Simulation summary

formula & system & functional & remark & enthalpy change from the free reactants at 298 K [kJ/mol] \\
\hline
pre-reaction complex of the gas-phase addition MoO2Br2 + NH3 → MoO(NH2)(OH)Br2 & singlet state & r2SCAN-D4//ωB97X-D3(BJ) & not checked against measurements & -63.8 \\
product adduct of SiCl2(NH2)(CH2CH2CH3) and SiCl(OSiH3)3 resulting from the gas-phase reaction between SiCl3(CH2CH2CH3) and Si(NH2)(OSiH3)3 & singlet; second reactant: a molecular model of an amino group on oxide; surface modeled: silicon oxynitride & PW6B95-D3(BJ)//ωB97X-D3(BJ) & not checked against measurements & -33.0 \\
the reactant complex of the gas-phase ligand exchange Al(CH3)2Cl + AlCl3 → Al(CH3)Cl2 + Al(CH3)Cl2 & singlet & ωB97M-V//ωB97X-D3(BJ) & not checked against measurements & -135.4 \\
the reactant complex of the gas-phase silylation TaF5 + SiH2Cl2 → Ta(SiHCl2)F4 + HF & singlet & r2SCAN-D4//ωB97X-D3(BJ) & not checked against measurements & -28.5 \\
reactant complex of the gas-phase reaction Hf(CH3O)3Cp + Si(O)(OSiH3)2 → Hf(OSi(OCH3)(OSiH3)2)(CH3O)2Cp & singlet; second reactant: a molecular model of a silanone, which is an Si=O; surface modeled: silica & ωB97M-V//ωB97X-D3(BJ) & not checked against measurements & -210.5 \\
reactant complex (RC) of the oxidative addition RhCl(PF3)2(g) + HCl(g) → RhHCl2(PF3)2(g) & singlet state & ωB97M-V//ωB97X-D3(BJ) & not checked against measurements & -75.5 \\
reactant complex of the gas-phase abstraction Cu(iPr-amd) + OH → Cu(CH3CH(CH3)NC(CH3)NC(CH3)CH3) + H2O & doublet; iPr-amd: N,N'-diisopropylacetamidinate & r2SCAN-D4//ωB97X-D3(BJ) & not checked against measurements & -324.8 \\
reactant complex of the gas-phase ligand exchange Cu(iPr-amd) + SiH3N(CH3)2 → Cu(N(CH3)2) + SiH3N(C(CH3)(NCH(CH3)2))(CH(CH3)2) & singlet; iPr-amd: N,N'-diisopropylacetamidinate & PBE0-D3(BJ)//ωB97X-D3(BJ) & not checked against measurements & -119.1 \\
the product complex of the gas-phase ligand exchange TaCl5 + Al(C2H5)3 → Ta(C2H5)Cl4 + Al(C2H5)2Cl & singlet & PW6B95-D3(BJ)//ωB97X-D3(BJ) & not checked against measurements & -132.1 \\
reactant complex of the gas-phase reaction Al(CH3CH(CH3)O)(CH3)2 + Si(NH2)4 → Al(CH3CH(CH3)O)(CH3)(NH2) + Si(CH3)(NH2)3 & singlet; second reactant: a molecular model of an amino group; surface modeled: silicon nitride & PBE0-D3(BJ)//ωB97X-D3(BJ) & not checked against measurements & -120.5 \\
pre-reaction complex of the gas-phase protolysis TiCl4 + (CH3)2NNH2 → Ti(CH3N(CH3)NH)Cl3 + HCl & singlet state & PBE0-D3(BJ)//ωB97X-D3(BJ) & not checked against measurements & -71.3 \\
pre-reaction complex of the gas-phase protolysis BCl3 + (CH3)2NNH2 → BCl2NHN(CH3)2 + HCl & singlet state & PBE0-D3(BJ)//ωB97X-D3(BJ) & not checked against measurements & -116.2 \\
reactant complex of the gas-phase abstraction Rh(Me-amd)(CO)2 + H → Rh(CH3NC(CH2)NCH3)(CO)2 + H2 & doublet; Me-amd: N,N'-dimethylacetamidinate & PW6B95-D3(BJ)//ωB97X-D3(BJ) & not checked against measurements & -103.7 \\
reactant complex (RC) for the ligand-exchange reaction Al(CH3)2Cl + BH3 → AlH(CH3)Cl + BH2CH3 in the gas phase & singlet state & PW6B95-D3(BJ)//ωB97X-D3(BJ) & not checked against measurements & -90.7 \\
reactant complex of the gas-phase protolysis MoOF4 + HN(CH3)2 → MoO(N(CH3)2)F3 + HF & singlet state & PW6B95-D3(BJ)//ωB97X-D3(BJ) & not checked against measurements & -105.0 \\
reactant complex of the gas-phase protolysis MoOCl4 + CH3CH(CH3)OH → MoO(CH3CH(CH3)O)Cl3 + HCl & singlet state & PBE0-D3(BJ)//ωB97X-D3(BJ) & not checked against measurements & -67.2 \\
product complex of the gas-phase silylation MoO2(acac)2 + SiH4 → MoO2(SiH3)(acac) + Hacac & singlet; Hacac: acetylacetone (enol), acac: acetylacetonate & PBE0-D3(BJ)//ωB97X-D3(BJ) & not checked against measurements & 36.3 \\
product complex of the gas-phase silylation IrCp(CO)2 + SiH4 → Ir(SiH3)(CO)2 + CpH & singlet state & r2SCAN-D4//ωB97X-D3(BJ) & not checked against measurements & -30.8 \\
pre-reaction complex of the gas-phase protolysis BCl3 + CH3CH(CH3)OH → BCl2OCH(CH3)2 + HCl & singlet state & r2SCAN-D4//ωB97X-D3(BJ) & not checked against measurements & -54.7 \\
an intermediate of the gas-phase insertion AlF3 + SiH2 → Al(SiH2F)F2 & singlet, with both the old and the new bonds & r2SCAN-D4//ωB97X-D3(BJ) & not checked against measurements & -155.0 \\
the product complex of the gas-phase ligand exchange Ga(CH3)3 + SiH2Cl2 → Ga(CH3)2Cl + SiH2ClCH3 & singlet & r2SCAN-D4//ωB97X-D3(BJ) & not checked against measurements & -97.1 \\
entrance complex for the ScBr2 + SiH3Br abstraction channel of the gas-phase ScBr3 + SiH3 reaction & doublet spin state & r2SCAN-D4//ωB97X-D3(BJ) & not checked against measurements & -53.1 \\
entrance complex for the MoCl4 + SiCl4 abstraction channel of the gas-phase MoCl5 + SiCl3 reaction & triplet spin state & PW6B95-D3(BJ)//ωB97X-D3(BJ) & not checked against measurements & -18.8 \\
intermediate minimum on the potential energy surface for the gas-phase ligand exchange TaI5 + AlH(CH3)2 → TaHI4 + Al(CH3)2I & singlet, with both the reactant and the product bonds & PW6B95-D3(BJ)//ωB97X-D3(BJ) & not checked against measurements & -149.7 \\